Relaxed structures from a DFT study of S on O's site near the interface of amorphous HfO2 on monolayer MoS2

They can include metastable forms and reference structures, such as a clean host or a free molecule. Learned potentials proposed many of the starting structures, and made any amorphous part.

A periodic cell (H8Hf46Mo16O95S33, charge +3, net moment 1 μB), relaxed in r2SCAN+rVV10:
198
Lattice="12.6898 0 0 0 10.9897 0 0 0 19.6023" pbc="T T T"
S 7.736 1.38 1.519
S 10.944 1.386 1.543
S 6.153 4.123 1.545
S 9.354 4.112 1.528
S 12.54 4.114 1.544
S 7.741 6.873 1.515
S 10.944 6.857 1.499
S 9.349 9.637 1.521
S 12.549 9.623 1.509
S 1.425 1.377 1.561
S 4.569 1.383 1.57
S 3 4.121 1.595
S 1.432 6.865 1.551
S 4.561 6.891 1.59
S 3.014 9.631 1.563
S 6.156 9.631 1.569
Mo 10.951 8.697 3.042
Mo 12.519 0.449 3.092
Mo 2.993 0.464 3.133
Mo 6.168 0.468 3.111
Mo 9.333 0.472 3.069
Mo 1.412 3.2 3.134
Mo 4.591 3.208 3.13
Mo 7.756 3.214 3.074
Mo 10.938 3.219 3.097
Mo 3.001 5.956 3.136
Mo 6.174 5.96 3.096
Mo 9.34 5.96 3.056
Mo 12.521 5.954 3.085
Mo 1.422 8.697 3.095
Mo 4.587 8.712 3.133
Mo 7.754 8.702 3.075
S 7.763 1.391 4.641
S 10.905 1.372 4.637
S 9.34 4.143 4.631
S 7.773 6.879 4.628
S 10.915 6.875 4.601
S 9.361 9.601 4.581
S 12.514 9.595 4.616
S 1.383 1.357 4.66
S 4.591 1.375 4.682
S 3.011 4.122 4.695
S 6.198 4.134 4.65
S 12.506 4.141 4.658
S 1.403 6.872 4.663
S 4.608 6.871 4.671
S 2.99 9.611 4.676
S 6.197 9.622 4.67
H 8.95 10.15 6.686
H 11.244 7.423 7.059
O 2.477 1.97 7.197
H 8.988 3.402 7.166
O 12.095 2.564 7.339
O 11.912 10.655 7.3
H 6.312 5.389 7.373
O 12.135 7.501 7.425
O 9.148 10.818 7.352
O 6.683 6.279 7.505
O 3.624 6.632 7.525
Hf 10.738 1.203 7.55
O 1.57 4.74 7.604
O 5.333 3.846 7.736
O 8.934 2.818 7.943
O 4.31 9.742 7.854
O 1.907 9.727 8.011
Hf 3.602 4.742 8.158
Hf 3.097 0.464 8.321
O 5.159 1.051 8.296
Hf 1.074 2.825 8.328
O 11.052 4.95 8.395
O 7.53 8.994 8.409
Hf 12.654 9.285 8.448
Hf 0.108 5.81 8.589
Hf 6.565 2.577 8.665
Hf 3.273 8.154 8.667
Hf 5.966 10.179 8.892
O 1.318 7.468 9.101
Hf 7.184 7.046 9.202
O 7.476 0.667 9.286
O 1.127 1.091 9.325
O 10.482 0.746 9.443
O 9.093 6.419 9.383
O 10.669 8.862 9.446
Hf 9.091 10.093 9.373
O 3.021 3.202 9.495
O 7.434 4.394 9.571
Hf 9.581 4.396 9.616
O 5.277 8.019 9.607
O 0.71 4.253 10.002
O 3.625 5.617 10.023
O 3.258 0.104 10.339
O 0.449 9.677 10.417
O 5.939 2.519 10.546
O 12.128 6.575 10.458
O 11.138 3.228 10.584
O 8.319 8.543 10.754
Hf 10.095 7.378 10.95
O 3.069 8.239 10.857
O 5.952 10.383 10.903
O 8.567 2.666 11.048
O 6.572 6.27 11.12
Hf 1.218 0.502 11.221
Hf 0.89 7.883 11.175
O 8.922 0.012 11.285
Hf 2.764 4.04 11.291
Hf 4.611 6.794 11.326
Hf 7.121 1.082 11.444
Hf 10.353 1.604 11.356
O 10.193 5.361 11.393
Hf 6.827 4.176 11.553
Hf 12.144 4.731 11.644
O 1.456 5.57 11.949
Hf 4.034 10.084 11.864
O 1.825 2.318 12.088
O 4.801 4.455 12.134
O 12.115 0.783 12.19
O 11.479 8.265 12.19
O 5.365 8.493 12.533
Hf 7.445 8.969 12.557
O 2.121 10.264 12.562
O 9.067 7.418 12.977
O 4.562 0.529 13.053
O 6.823 2.426 13.059
O 8.171 4.652 13.051
O 3.638 6.671 13.122
O 1.341 7.931 13.079
O 7.146 10.833 13.191
S 9.684 10.072 13.272
O 10.002 1.869 13.355
O 12.339 3.596 13.35
O 2.767 4.111 13.631
O 12.139 6.096 13.636
Hf 1.761 6.114 13.985
Hf 1.334 2.726 14.13
O 5.963 5.92 14.118
Hf 11.037 7.796 14.107
Hf 11.581 0.59 14.242
Hf 8.546 3.011 14.3
Hf 4.627 4.439 14.41
Hf 7.994 6.252 14.412
Hf 4.887 7.66 14.447
Hf 1.524 9.453 14.407
Hf 5.889 0.866 14.465
O 7.025 8.246 14.478
O 12.135 9.553 14.538
O 1.201 0.567 14.608
O 3.512 9.149 14.837
O 4.749 2.482 15.096
O 9.942 6.101 15.11
Hf 11.548 4.742 15.225
O 0.95 4.626 15.336
O 3.498 5.917 15.423
O 1.375 7.555 15.4
O 7.512 1.775 15.531
O 12.409 2.14 15.46
O 7.731 4.501 15.511
O 10.097 3.319 15.623
O 10.245 0.543 15.691
O 5.658 10.292 15.699
O 9.836 8.685 15.772
O 2.259 2.598 16.08
O 11.918 6.652 16.285
O 7.811 6.906 16.492
O 5.159 7.758 16.45
O 5.247 4.486 16.57
Hf 7.036 8.887 16.623
O 1.591 9.739 16.619
Hf 1.252 0.804 16.764
Hf 3.854 9.565 16.866
O 8.069 10.537 17.038
Hf 11.179 2.185 17.129
Hf 4.23 2.519 17.083
Hf 10.09 7.126 17.078
O 11.822 4.196 17.246
Hf 0.775 7.785 17.239
Hf 10.231 10.215 17.235
O 12.059 0.206 17.331
O 3.301 0.566 17.288
Hf 1.218 4.03 17.31
Hf 7.179 5.039 17.342
Hf 3.785 6.073 17.438
Hf 7.708 1.54 17.499
O 1.577 5.98 17.817
O 2.993 7.977 17.822
O 5.763 1.584 17.909
O 11.529 8.518 17.863
O 3.218 4.059 18.023
O 0.541 2.268 18.073
O 7.849 3.413 18.141
O 9.711 1.205 18.158
O 9.14 5.671 18.229
O 8.882 8.548 18.187
O 5.615 9.466 18.163
O 5.631 6.033 18.527
H 5.798 10.339 18.545
H 9.546 4.91 18.66
H 5.822 6.789 19.096
H 8.802 8.441 19.142

A periodic cell (H8Hf46Mo16O95S33, charge +4), relaxed in r2SCAN+rVV10:
198
Lattice="12.6898 0 0 0 10.9897 0 0 0 19.6023" pbc="T T T"
S 9.586 9.983 1.319
S 7.917 1.724 1.425
S 11.171 1.737 1.418
S 9.562 4.427 1.447
S 7.937 7.178 1.426
S 11.165 7.159 1.385
S 0.103 9.954 1.38
S 1.661 1.72 1.463
S 4.777 1.73 1.5
S 0.071 4.441 1.451
S 3.227 4.465 1.525
S 6.357 4.45 1.494
S 1.657 7.189 1.463
S 4.773 7.229 1.53
S 3.238 9.97 1.473
S 6.351 9.982 1.473
Mo 9.553 0.806 2.924
Mo 7.978 9.04 2.933
Mo 11.173 9.029 2.891
Mo 0.046 0.783 2.969
Mo 3.207 0.797 3.05
Mo 6.378 0.803 3.031
Mo 1.627 3.536 3.045
Mo 7.968 3.542 3.004
Mo 11.154 3.541 3.006
Mo 0.048 6.282 2.991
Mo 6.382 6.292 3.036
Mo 9.556 6.286 2.959
Mo 1.64 9.032 2.995
Mo 4.801 3.541 3.075
Mo 3.212 6.292 3.074
Mo 4.803 9.052 3.054
S 9.592 9.939 4.425
S 7.999 1.703 4.546
S 11.111 1.672 4.53
S 9.563 4.472 4.55
S 7.998 7.234 4.532
S 11.128 7.23 4.482
S 0.027 9.928 4.497
S 1.579 1.687 4.561
S 4.8 1.698 4.621
S 0.024 4.468 4.577
S 3.209 4.452 4.64
S 6.412 4.463 4.598
S 1.602 7.216 4.586
S 4.815 7.217 4.619
S 3.194 9.949 4.599
S 6.436 9.946 4.571
H 8.85 10.086 6.686
H 11.315 7.307 6.893
O 2.448 1.827 7.224
H 8.97 3.272 7.206
H 6.301 5.25 7.307
O 11.842 10.537 7.334
O 12.047 2.441 7.401
O 12.125 7.357 7.419
O 9.084 10.726 7.367
O 6.663 6.126 7.513
O 3.607 6.505 7.522
Hf 10.682 1.093 7.587
O 1.539 4.604 7.635
O 5.304 3.708 7.757
O 4.263 9.606 7.872
O 8.929 2.683 7.98
O 1.857 9.587 8.014
Hf 3.574 4.623 8.14
Hf 3.044 0.317 8.323
O 5.102 0.91 8.345
Hf 1.051 2.688 8.333
O 11.021 4.77 8.449
O 7.458 8.895 8.372
Hf 12.606 9.154 8.434
Hf 0.06 5.674 8.571
Hf 6.5 2.432 8.694
Hf 3.224 8.014 8.663
Hf 5.907 10.049 8.912
O 1.275 7.324 9.112
Hf 7.137 6.95 9.176
O 7.43 0.545 9.341
O 1.084 0.964 9.355
O 9.028 6.231 9.376
O 10.605 8.728 9.419
Hf 9.013 9.97 9.387
O 10.395 0.618 9.498
O 2.995 3.08 9.508
O 7.431 4.156 9.631
O 5.227 7.895 9.612
Hf 9.551 4.229 9.651
O 3.547 5.505 10.024
O 0.681 4.085 10.053
O 12.083 6.394 10.426
O 0.415 9.552 10.416
O 3.204 10.977 10.361
O 5.888 2.374 10.603
O 11.062 3.029 10.713
O 8.232 8.356 10.671
Hf 10.042 7.26 10.867
O 3.019 8.129 10.872
O 5.963 10.208 10.953
O 6.505 6.109 11.073
Hf 1.149 0.367 11.236
O 8.527 2.458 11.211
Hf 0.824 7.725 11.156
Hf 2.654 3.922 11.261
Hf 4.557 6.666 11.316
Hf 10.246 1.358 11.426
O 10.156 5.246 11.418
O 8.836 10.699 11.396
Hf 7.084 0.955 11.493
Hf 6.749 4.053 11.576
Hf 12.078 4.576 11.655
Hf 3.974 9.957 11.86
O 1.385 5.482 11.965
O 1.694 2.213 12.125
O 11.486 8.134 12.06
O 4.734 4.365 12.162
O 12.018 0.58 12.296
Hf 7.388 8.976 12.447
O 5.329 8.378 12.499
O 2.086 10.184 12.601
O 9.094 7.519 12.943
O 4.548 0.409 13.043
O 6.752 2.349 13.146
O 8.122 4.575 13.051
O 3.59 6.584 13.139
O 1.252 7.853 13.088
O 7.127 10.763 13.261
O 12.188 3.441 13.444
O 9.868 1.496 13.517
O 12.11 5.951 13.625
O 2.665 4.019 13.651
Hf 11.064 7.663 13.906
Hf 1.709 6.041 13.99
O 5.913 5.855 14.14
Hf 1.233 2.647 14.151
Hf 11.498 0.472 14.28
Hf 8.478 2.936 14.341
Hf 4.54 4.392 14.39
Hf 7.946 6.218 14.355
Hf 4.864 7.611 14.426
O 6.978 8.181 14.373
Hf 1.448 9.38 14.41
O 11.987 9.479 14.414
Hf 5.821 0.837 14.461
O 1.076 0.496 14.62
O 3.442 9.101 14.855
O 9.89 6.012 15.043
S 9.011 9.858 15.04
O 4.642 2.425 15.086
Hf 11.463 4.68 15.246
O 0.857 4.551 15.357
O 3.412 5.868 15.43
O 1.258 7.498 15.405
O 7.701 4.453 15.506
O 9.727 8.479 15.457
O 7.505 1.66 15.608
O 12.225 1.903 15.611
O 10.058 3.193 15.679
O 5.652 10.277 15.758
O 9.982 10.871 15.829
O 2.111 2.515 16.102
O 11.82 6.605 16.325
O 7.762 6.911 16.434
O 5.125 7.748 16.432
O 5.178 4.441 16.534
O 1.401 9.697 16.617
Hf 6.926 8.927 16.702
Hf 1.102 0.746 16.811
Hf 3.775 9.535 16.878
Hf 9.98 7.068 17.035
Hf 4.108 2.478 17.062
Hf 0.667 7.751 17.241
O 3.165 0.509 17.265
Hf 11.157 2.287 17.342
Hf 1.169 4.022 17.342
O 11.772 4.223 17.293
Hf 7.068 5.04 17.309
Hf 3.704 6.054 17.43
O 11.837 0.24 17.537
Hf 7.553 1.576 17.609
O 7.957 10.539 17.583
O 1.505 5.967 17.819
O 2.894 7.958 17.767
O 11.341 8.551 17.814
O 5.612 1.577 17.91
O 3.144 4.039 17.99
Hf 10.08 10.3 17.988
O 0.475 2.267 18.126
O 9.613 1.352 18.243
O 7.685 3.455 18.197
O 9.096 5.636 18.16
O 8.812 8.43 18.196
O 5.478 9.38 18.204
O 5.535 6.014 18.487
H 5.687 10.158 18.743
H 9.437 4.968 18.771
H 8.555 8.045 19.055
H 5.647 6.638 19.222

A periodic cell (H8Hf46Mo16O95S33, charge +2, net moment 2 μB), relaxed in r2SCAN+rVV10:
198
Lattice="12.6898 0 0 0 10.9897 0 0 0 19.6023" pbc="T T T"
S 1.43 1.418 1.546
S 7.74 1.416 1.506
S 10.949 1.426 1.532
S 9.362 4.145 1.52
S 6.158 4.157 1.534
S 12.545 4.15 1.531
S 1.435 6.905 1.529
S 7.746 6.908 1.501
S 10.949 6.891 1.484
S 3.019 9.676 1.539
S 9.353 9.675 1.504
S 12.554 9.664 1.49
S 4.572 1.424 1.554
S 3.003 4.16 1.577
S 4.563 6.934 1.571
S 6.161 9.674 1.552
Mo 9.345 5.995 3.047
Mo 10.956 8.734 3.026
Mo 2.999 0.503 3.116
Mo 6.171 0.508 3.099
Mo 9.338 0.508 3.059
Mo 12.526 0.486 3.079
Mo 1.417 3.241 3.121
Mo 4.594 3.247 3.119
Mo 7.762 3.249 3.067
Mo 10.945 3.255 3.092
Mo 3.004 5.996 3.118
Mo 6.177 5.999 3.083
Mo 12.53 5.992 3.071
Mo 1.429 8.739 3.075
Mo 7.758 8.739 3.06
Mo 4.591 8.756 3.114
S 7.764 1.427 4.635
S 10.911 1.403 4.634
S 6.199 4.174 4.643
S 9.344 4.179 4.627
S 7.774 6.916 4.618
S 10.922 6.914 4.59
S 9.365 9.633 4.568
S 12.524 9.629 4.604
S 1.387 1.394 4.652
S 4.592 1.414 4.675
S 3.016 4.166 4.689
S 12.516 4.182 4.653
S 1.411 6.915 4.651
S 4.608 6.915 4.659
S 2.994 9.652 4.665
S 6.197 9.66 4.659
H 8.951 10.149 6.667
H 11.329 7.42 6.944
O 2.487 1.968 7.223
H 8.964 3.391 7.158
O 11.918 10.655 7.321
O 12.09 2.563 7.37
H 6.309 5.38 7.356
O 12.165 7.494 7.425
O 9.15 10.798 7.353
Hf 10.736 1.197 7.53
O 6.676 6.265 7.52
O 3.628 6.616 7.543
O 1.567 4.729 7.622
O 5.334 3.83 7.749
O 8.919 2.818 7.944
O 4.311 9.727 7.866
O 1.91 9.713 8.028
Hf 3.601 4.726 8.157
Hf 3.1 0.452 8.326
O 5.161 1.037 8.308
Hf 1.078 2.812 8.34
O 11.053 4.941 8.406
O 7.529 8.979 8.418
Hf 12.656 9.275 8.452
Hf 0.107 5.802 8.588
Hf 6.567 2.566 8.665
Hf 3.275 8.139 8.676
Hf 5.967 10.167 8.895
O 1.322 7.451 9.119
Hf 7.182 7.033 9.207
O 7.477 0.652 9.29
O 1.129 1.077 9.337
O 10.466 0.749 9.432
O 9.091 6.407 9.389
Hf 9.094 10.084 9.367
O 3.025 3.194 9.511
O 10.672 8.854 9.455
O 7.432 4.385 9.581
Hf 9.579 4.384 9.617
O 5.277 8.005 9.619
O 0.716 4.242 10.021
O 3.623 5.606 10.032
O 3.26 0.094 10.347
O 0.451 9.664 10.427
O 12.123 6.565 10.46
O 5.943 2.505 10.551
O 11.138 3.221 10.588
O 8.32 8.533 10.76
O 3.071 8.229 10.868
O 5.954 10.369 10.908
O 8.568 2.653 11.049
Hf 10.093 7.368 10.951
O 6.574 6.258 11.13
Hf 1.221 0.488 11.229
Hf 0.888 7.867 11.182
O 8.925 0.001 11.285
Hf 10.355 1.593 11.35
Hf 2.753 4.035 11.295
Hf 4.612 6.779 11.332
Hf 7.123 1.068 11.446
O 10.189 5.352 11.398
Hf 6.826 4.161 11.558
Hf 12.139 4.725 11.648
Hf 4.034 10.069 11.867
O 1.449 5.572 11.956
O 1.825 2.305 12.097
O 4.801 4.442 12.14
O 12.114 0.773 12.19
O 11.479 8.249 12.195
O 5.365 8.481 12.539
Hf 7.445 8.954 12.562
O 2.126 10.255 12.572
O 9.065 7.404 12.982
O 4.567 0.513 13.057
O 6.826 2.409 13.062
O 8.171 4.637 13.055
O 3.636 6.658 13.127
O 1.344 7.924 13.086
O 7.15 10.819 13.195
S 9.69 10.058 13.258
O 10.002 1.859 13.352
O 12.339 3.591 13.352
O 2.76 4.105 13.635
O 12.137 6.089 13.647
Hf 1.757 6.107 13.993
Hf 1.329 2.717 14.134
O 5.962 5.909 14.118
Hf 11.029 7.786 14.112
Hf 11.575 0.58 14.244
Hf 8.544 2.995 14.305
Hf 4.623 4.43 14.413
Hf 7.992 6.238 14.416
Hf 1.52 9.442 14.415
Hf 5.892 0.851 14.471
Hf 4.886 7.649 14.452
O 7.025 8.232 14.482
O 12.13 9.542 14.537
O 1.196 0.556 14.611
O 3.506 9.133 14.843
O 4.743 2.467 15.088
O 9.941 6.088 15.114
Hf 11.546 4.73 15.234
O 0.947 4.615 15.343
O 3.494 5.911 15.426
O 1.362 7.545 15.407
O 7.511 1.761 15.538
O 12.4 2.133 15.456
O 7.727 4.487 15.51
O 10.094 3.306 15.625
O 10.236 0.524 15.683
O 5.655 10.273 15.697
O 9.833 8.668 15.771
O 2.252 2.586 16.079
O 11.916 6.632 16.302
O 7.81 6.888 16.492
O 5.157 7.741 16.452
O 5.245 4.472 16.557
Hf 7.033 8.866 16.635
O 1.586 9.728 16.624
Hf 1.25 0.793 16.766
Hf 3.853 9.554 16.872
O 8.064 10.52 17.03
Hf 11.176 2.172 17.133
Hf 4.228 2.511 17.078
Hf 10.088 7.114 17.086
O 11.819 4.181 17.249
Hf 10.225 10.203 17.235
O 12.054 0.195 17.317
O 3.299 0.555 17.279
Hf 1.215 4.018 17.317
Hf 7.182 5.022 17.347
Hf 0.772 7.773 17.25
Hf 3.783 6.062 17.444
Hf 7.701 1.52 17.51
O 1.576 5.968 17.817
O 2.987 7.965 17.816
O 5.756 1.577 17.898
O 11.524 8.514 17.857
O 3.215 4.048 18.013
O 9.71 1.183 18.149
O 0.536 2.253 18.067
O 7.858 3.393 18.128
O 9.135 5.655 18.222
O 8.876 8.537 18.186
O 5.609 9.439 18.161
O 5.63 5.997 18.515
H 5.794 10.28 18.604
H 9.532 4.922 18.708
H 8.795 8.446 19.144
H 5.8 6.658 19.199

A periodic cell (H8Hf46Mo16O95S33, charge +1, net moment 1 μB), relaxed in r2SCAN+rVV10:
198
Lattice="12.6898 0 0 0 10.9897 0 0 0 19.6023" pbc="T T T"
S 5.964 4.232 1.548
S 1.224 6.973 1.539
S 7.557 7 1.527
S 10.731 6.967 1.538
S 2.8 9.754 1.531
S 12.318 9.752 1.512
S 1.206 1.497 1.565
S 4.371 1.503 1.555
S 7.549 1.504 1.553
S 10.73 1.51 1.594
S 2.785 4.234 1.577
S 9.155 4.228 1.575
S 12.321 4.229 1.564
S 4.363 6.999 1.551
S 5.956 9.763 1.563
S 9.12 9.797 1.586
Mo 2.79 0.583 3.115
Mo 5.96 0.592 3.118
Mo 9.122 0.602 3.135
Mo 12.318 0.564 3.116
Mo 1.208 3.32 3.14
Mo 4.384 3.327 3.118
Mo 7.55 3.333 3.112
Mo 10.738 3.341 3.146
Mo 2.8 6.075 3.117
Mo 5.969 6.081 3.086
Mo 9.135 6.08 3.097
Mo 12.325 6.073 3.102
Mo 1.214 8.816 3.073
Mo 4.377 8.832 3.102
Mo 7.535 8.825 3.094
Mo 10.738 8.818 3.063
S 7.547 7.001 4.645
S 10.72 6.998 4.634
S 9.14 9.702 4.608
S 12.323 9.698 4.622
S 1.197 1.472 4.673
S 4.375 1.496 4.678
S 7.53 1.513 4.69
S 10.72 1.485 4.686
S 2.815 4.247 4.689
S 5.97 4.265 4.656
S 9.13 4.265 4.678
S 12.324 4.269 4.69
S 1.22 6.999 4.659
S 4.398 7.001 4.652
S 2.784 9.729 4.656
S 5.962 9.739 4.672
H 8.879 10.192 6.647
H 11.271 7.403 7.006
O 2.47 1.987 7.214
H 9.077 3.395 7.162
O 12.109 2.555 7.336
O 11.927 10.635 7.324
O 9.173 10.817 7.32
H 6.319 5.343 7.37
O 12.13 7.481 7.443
Hf 10.748 1.197 7.516
O 6.719 6.224 7.482
O 3.637 6.586 7.544
O 1.556 4.724 7.63
O 5.324 3.818 7.74
O 4.298 9.734 7.782
O 9.021 2.783 7.917
O 1.889 9.706 8.026
Hf 3.592 4.694 8.166
Hf 3.09 0.45 8.285
O 5.137 1.032 8.263
O 7.512 9.002 8.274
Hf 1.062 2.811 8.358
O 11.045 4.928 8.395
Hf 12.621 9.255 8.475
Hf 6.581 2.543 8.643
Hf 0.097 5.785 8.615
Hf 3.271 8.155 8.612
Hf 5.966 10.171 8.826
Hf 7.216 7.069 9.142
O 1.334 7.435 9.088
O 7.469 0.655 9.206
O 1.101 1.052 9.325
Hf 9.088 10.072 9.325
O 10.491 0.71 9.411
O 9.084 6.36 9.435
O 3.013 3.162 9.522
O 7.488 4.282 9.527
O 5.288 8.048 9.549
O 10.682 8.84 9.483
Hf 9.611 4.346 9.636
O 0.671 4.227 9.996
O 3.644 5.552 10.039
O 3.274 0.095 10.292
O 5.956 2.478 10.527
O 12.155 6.559 10.504
O 0.439 9.617 10.464
O 11.149 3.162 10.612
O 8.278 8.551 10.576
O 3.093 8.231 10.793
O 6.504 6.166 10.942
O 5.997 10.368 10.859
O 8.586 2.618 11.026
Hf 10.059 7.339 11.017
Hf 1.201 0.474 11.213
Hf 4.632 6.814 11.244
Hf 0.959 7.825 11.155
O 8.885 10.913 11.231
Hf 10.328 1.507 11.297
Hf 2.857 3.987 11.335
Hf 7.173 1.055 11.427
O 10.251 5.308 11.415
Hf 6.847 4.14 11.515
Hf 12.184 4.667 11.675
Hf 4.095 10.094 11.797
O 1.54 5.51 11.931
O 1.835 2.27 12.087
O 12.084 0.738 12.191
O 4.844 4.338 12.164
O 11.393 8.099 12.407
Hf 7.52 9.019 12.424
O 5.402 8.474 12.473
O 2.183 10.263 12.501
O 8.602 7.235 12.581
O 4.594 0.531 13
O 8.178 4.609 13.02
O 1.463 7.934 13.039
O 6.843 2.421 13.054
O 3.719 6.587 13.065
O 7.192 10.857 13.193
O 9.84 1.711 13.293
O 12.345 3.49 13.383
O 2.803 4.051 13.643
O 12.378 6.009 13.622
S 9.748 9.519 13.63
Hf 1.815 6.074 13.957
Hf 1.402 2.614 14.145
O 6.057 5.878 14.115
Hf 11.299 0.531 14.174
Hf 8.557 3.024 14.278
Hf 8.133 6.327 14.338
Hf 5.929 0.884 14.401
Hf 4.679 4.429 14.383
Hf 4.973 7.597 14.37
O 7.045 8.277 14.44
Hf 1.683 9.531 14.361
Hf 11.57 7.811 14.454
O 12.369 9.789 14.502
O 1.808 0.589 14.689
O 10.111 6.222 14.772
O 3.591 9.04 14.848
O 4.81 2.496 15.106
Hf 11.591 4.755 15.17
O 0.996 4.54 15.331
O 1.138 7.618 15.289
O 12.517 1.767 15.415
O 3.536 5.922 15.398
O 10.235 3.25 15.491
O 7.946 4.589 15.513
O 7.541 1.786 15.55
O 5.664 10.353 15.692
O 10.188 0.568 15.802
O 2.326 2.586 16.126
O 12.006 6.507 16.318
O 10.583 8.654 16.268
O 5.246 7.729 16.39
O 5.38 4.55 16.533
Hf 6.997 8.889 16.494
O 7.965 7.073 16.557
Hf 1.327 0.714 16.749
O 1.729 9.673 16.659
Hf 3.932 9.547 16.854
Hf 11.276 2.14 17.08
Hf 4.304 2.437 17.093
O 11.903 4.103 17.184
O 8.117 10.398 17.249
O 3.378 0.54 17.33
Hf 1.314 3.956 17.291
Hf 7.326 5.135 17.306
Hf 1.086 7.677 17.309
Hf 3.961 5.963 17.416
Hf 10.243 10.323 17.4
O 12.106 0.094 17.465
Hf 7.763 1.559 17.511
Hf 10.6 7.136 17.612
O 1.821 5.869 17.756
O 3.153 7.906 17.813
O 5.843 1.54 17.949
O 0.592 2.204 18.029
O 3.371 3.971 18.032
O 7.852 3.442 18.09
O 5.663 9.405 18.139
O 9.762 1.333 18.194
O 9.28 5.65 18.254
O 5.771 6.062 18.526
O 12.219 7.81 18.517
H 5.877 10.255 18.552
O 9.674 8.697 18.678
H 9.533 4.889 18.795
H 5.919 6.802 19.127
H 8.833 8.656 19.14
